Calculated properties

With DFT-PBEsol, we obtain for hexagonal WC (under 2.5 GPa) (remark: without LO-TO splitting) a highest zone-center phonon frequency of 627 cm-1.

Calculations on tetragonal TiTaGe2 (#123) with DFT-PBEsol yield a density of states within about 0.2 eV of the Fermi level of 0.586 states/eV per atom, a mean Fermi velocity of 4.131 10⁵ m/s, a shear modulus (Hill average) of 54.58 GPa, a Young's modulus (Hill average) of 145.3 GPa, an elastic constant C11 of 215.8 GPa and an elastic constant C12 of 168.9 GPa.

With DFT (LDA), we obtain for B2 WMo (Pm-3m) a density of states within about 0.2 eV of the Fermi level of 0.533 states/eV per atom.

With PET-MAD-S 1.6 (machine-learned potential), we obtain for tetragonal Al2GaN3 (#139) a volume of 9 Å³/atom.